Crystal; Case; Theory; N↑ − N↓ in the atom's Voronoi cell [electrons]
silicon-I; Sb–C defect pair (Sb_Si–Cᵢ), charge +2, spin 1/2, about Cs symmetry, nucleus: Si with 4 Si at 2.33 to 2.36 Å, 3.36 Å from the atom with the most spin, mean of 2 alike; r2SCAN on HSE06 geometries; 0.035